First-principles data

Formula & Functional & Ta-H bond distance to the departing ligand in the reactant complex [Å] & Σ(Wiberg-Mayer bond orders) to the leaving ligand & k$_{rel}$ (relaxed force constant) of the bond undergoing dissociation [N/m] & net charge on the dissociating ligand in the undissociated reactant from Bader analysis [e] & Electronic dissociation energy to unrelaxed fragments [kJ mol⁻¹] \\
\hline
gas-phase reaction TaH5 → TaH4 + H & PBE0-D3(BJ) & 1.780 & 0.91 & 198 & -0.52 & 344 \\